[r2SCAN+rVV10] CoNi7SiGe7 in Cm, no. 8 (remark: doubtful: the average over energy may be far from the value at the Fermi level itself, and can even change the other way): electronic DOS in a window of about ±0.4 eV centered on the Fermi energy = 0.290 states/eV per atom
[PBE+D3(BJ)] AlB5P6 in P-6m2: formation enthalpy = 0.36 eV/atom
[PBE+D3(BJ)] CrVS4 in P2/m, no. 10, (001) biaxial strain, ε = +1%: net magnetic moment μ = 0.29 Bohr magnetons per atom
[GGA-PBEsol] TiAlN2 in P4/mmm, no. 123: C13 = 160.1 GPa, C33 = 464.3 GPa, C44 = 196.2 GPa, polycrystalline Poisson's ratio ν (Hill average) = 0.209, speed of sound (longitudinal, polycrystalline) = 10.60 km s⁻¹, polycrystalline transverse sound velocity = 6.429 km s⁻¹